Simulation summary

We ran PBEsol ΔSCF on r²SCAN+rVV10 geometries on a C atom (in C2H5Ga; bonded to 3 H and C) of reacted GaEt3 (split into C2H5Ga (on Pd) and 2 × C2H5 (on Pd)) on pristine Pd(111) (adsorbed at an areal density of 0.95/nm²) (remark: its lab check passed, but had no case like this; other products may be lower; a charge-transfer final state, so the main line may lie higher) and found that its core-level C 1s binding energy (from the Fermi level, calibrated to one measured line) is 284.60 eV.